| Crystal | Space group | Functional | Result |
|---|---|---|---|
| Ge₂Te₃ | P3̄1m, no. 162 | HSE06 hybrid DFT | ρ_calc 5.67 g/cm³; decomposition energy (negative if stable) 46 meV per atom |
| low-temperature Mn₄Al₁₁ | - | r2SCAN meta-GGA | shear modulus of elasticity 79 GPa; Young's modulus 185 GPa |
| K₂PbO₃ (potassium metaplumbate) | P6₃/mcm, no. 193 | r2SCAN meta-GGA | r2SCAN Boltzmann-transport lattice thermal conductivity κ_l along the best-conducting direction at room temperature 4.25 W/(m K) |
| PbSi₃ (lead silicide) | P4̄m2, no. 115 | r2SCAN+rVV10 | shear modulus of elasticity 43 GPa; Young's modulus 108 GPa |